Calculated properties

Ti3SrO7 (P2_1/m) | DFT (PBEsol) | formation energy per atom: -3.2 eV per atom
Mo2GeSi3 (P4mm) | HSE06 hybrid DFT (remark: doubtful: it includes the strain energy of another functional's geometry) | formation energy per atom: -0.4 eV per atom
SnGe6Si (I-4) | r2SCAN meta-GGA | formation energy per atom: 0.0 eV per atom
Cs2TeI4 (I4/mmm) | SevenNet-l3i5 (machine-learned potential) | formation energy per atom: -1.1 eV per atom
SnAsTe3 (R3m), two-dimensional (2D) nanosheet, 1-layer | DFT-LDA (remark: doubtful: it includes the strain energy of another functional's geometry) | formation energy per atom: 0.0 eV per atom
ScK3F6 (C2/m) | HSE06 hybrid DFT | formation energy per atom: -3.5 eV per atom
FeLiCs2Cl6 (Fm-3m) | PET-OMat-S (machine-learned potential) (remark: not the ground state) | formation energy per atom: -1.7 eV per atom
NiHf2Ge2 (C2/m) | DFT (PBEsol) | formation energy per atom: -0.8 eV per atom